{"formula": "amorphous SiO2 with 4.1 OH/nm²", "case": "band of the symmetric Si-Cl stretch of Cl bonded to Si (one mode per cell) at the reacting site after the step O-H* + SiHCl3 → O-SiHCl2* + HCl, computational cell 1.5 nm² in area", "xc": "rev-vdW-DF2", "remark": "not checked against measurements; one small patch, and a learned potential made the glass; the product may have lower forms; less sure, as it couples to atoms that were held", "infrared intensity (per cell, field normal to the surface) [km/mol]": 0.1}
{"formula": "monoclinic gallium(III) oxide", "case": "S incorporated on the O sublattice paired with an O vacancy, charge +1, spin 1/2, on the O site with 3 Ga at a mean 1.91 Å and the O site with 3 Ga at a mean 1.91 Å, about C1 symmetry, nucleus: Ga with 3 O at 1.85 to 1.89 Å, with the most spin", "xc": "HSE06 hybrid DFT", "remark": "this charge is never the stable one; the isotropic part lacks core polarization", "isotropic ⁶⁹Ga hyperfine coupling a [MHz]": 2130, "axial ⁶⁹Ga hyperfine coupling b (A∥ = a + 2b) [MHz]": 63.4}
{"formula": "zirconium nitride", "sg": "Fm-3m", "case": "Re dissolved, rich limits from the elemental reference phases or the onset of spontaneous vacancy formation, neglecting secondary compound phases", "xc": "optB86b-vdW on r²SCAN geometries", "remark": "not checked against measurements", "equilibrium activation energy of diffusion as an interstitial, from its most stable site (Zr-rich) [eV]": 6.77, "equilibrium activation energy of diffusion as an interstitial, from its most stable site (N-rich) [eV]": 9.59}
{"formula": "N2H4 adsorbed on the Rh(111) surface with 1.9 preadsorbed EtCp ligands per nm²", "case": "slab area 1.57 × 10⁻¹⁴ cm² per cell", "xc": "RPBE//rev-vdW-DF2", "remark": "the same calculation in rev-vdW-DF2 missed its lab check on clean surfaces", "adsorption energy (negative if bound) [eV]": -0.60}
{"formula": "diffusion of the pair of substitutional Cu and a vacancy on N sites along the Σ13 (510)[001] symmetric tilt grain boundary in rock-salt TiN", "xc": "RPBE", "remark": "not checked against measurements", "segregation energy from the same defect in bulk TiN (negative if bound) [eV]": -3.70}
{"formula": "adsorbate-free β-Si3N4(0001)", "case": "O atom (bonded to N, and to Si of the surface) of intact adsorbed N2O, adsorbed at a surface density of 0.67 × 10¹⁴ per cm²", "xc": "r²SCAN on r²SCAN+rVV10 geometries", "remark": "the surface is metastable, as it has a lower form", "Bader charge of O (ground state) [e]": -0.91}
{"formula": "tantalum disilicide", "sg": "P6222", "case": "vacancy-assisted Bi migration, on the Si sublattice, in a pair with one Si vacancy", "xc": "PBEsol on r²SCAN geometries", "remark": "not checked against measurements; activation energies built on it missed their lab check", "migration barrier (along [001]) [eV]": 1.49, "upper bound on the migration barrier (in all three dimensions) [eV]": 1.54, "top of the highest hop in which the guest moves (above the lowest guest-vacancy pair) [eV]": 0.57}
{"formula": "bare Mo(110)", "case": "C atom (in C3H11AlN; bonded to 3 H and N; one of 3 alike) of reacted AlH3(NMe3) (split into C3H11AlN (on Mo) and H (on Mo)), coverage 0.89 per nm²", "xc": "r²SCAN on r²SCAN+rVV10 geometries", "remark": "other products may be lower; the hole is probably overscreened in this small cell; a charge-transfer final state, so the main line may lie higher", "Bader charge of C (with the core hole, counting its charge) [e]": -0.83, "adsorbate's gain of Bader electrons with the core hole (which overstates the charge transfer)": 0.74}
{"formula": "S adsorbed on clean Ge(100)-p(2×2) with tilted dimers, 12.5 atoms/nm²", "case": "removal of one surface atom as Ge(g), periodic surface cell, 1.28 nm² in area", "xc": "r²SCAN+rVV10", "remark": "not checked against measurements; a rebuilt layer, which a real surface needn't reach; an upper bound", "removal energy (at the easiest site found, with any ligands taken from the surface) [eV]": 4.99}
{"formula": "W2N", "sg": "I41/amd", "case": "K on W's site", "xc": "r2SCAN meta-GGA", "remark": "not checked against measurements; the host's order may not be its lowest; the ideal crystal is unstable in this method", "solution energy (against bulk K and bulk W) [eV]": 3.02}
{"formula": "short-circuited RuAl(110)/Hf0.5Zr0.5O2(001)/RuAl(110) capacitor with a ferroelectric Pca2_1 film", "case": "film 8 cation planes thick, ordered alloy, RuAl (CsCl type) coherently strained to the film, abrupt single-domain model, polarization relative to cubic fluorite, top interface with 1/2 F added per outermost cation, polarized away from the top interface", "xc": "PBEsol on r²SCAN+rVV10 geometries", "remark": "not checked against measurements; includes any change in the interface's reconstruction", "energy change from the stoichiometric interface (relative to F2 at 0 K, uncorrected) [eV per F added]": -3.38}
{"formula": "SiH3SiH2SiH2 adsorbed on Ni/Si-terminated NiSi(111) precovered with 1.3 iPr-amd per nm²", "case": "1.54 nm² cell, iPr-amd: N,N'-diisopropylacetamidinate", "xc": "optB88-vdW//rev-vdW-DF2", "remark": "the same calculation in rev-vdW-DF2 missed its lab check on clean surfaces; the clean surface's cell may differ in width", "change in adsorption energy from the clean surface (positive if weaker) [eV]": 0.02}